InGaZnO$_4$ in a low-density amorphous state at 4.75 g/cm³, Ga atom (bonded to 4 O; 3.01 Å from the defect) at an O vacancy holding two H (charge 0; as two H on metals; the missing O was bonded to 2 In, 1 Ga and 1 Zn; nearest metals In at 2.0 Å, Ga at 2.3 Å, In at 2.5 Å, Zn at 2.5 Å and Zn at 3.4 Å); HSE06 on r2SCAN geometries (remark: such values missed their lab check; a learned potential made the glass); ⁷¹Ga C_Q: -20.8 MHz
a-Ga$_2$O$_3$, Ga atom (bonded to 4 O; 2.36 Å from the defect) at interstitial H (charge -1; as a hydroxyl; nearest metals Ga at 2.4 Å, Ga at 2.4 Å, Ga at 2.8 Å, Ga at 3.0 Å and Ga at 3.3 Å); HSE06 on r2SCAN geometries (remark: such values missed their lab check; a learned potential made the glass; metals trap two of the electrons, and in HSE06 such forms are almost never as stable as charge +1; includes a lasting rearrangement of the glass); ⁷¹Ga C_Q: -15.3 MHz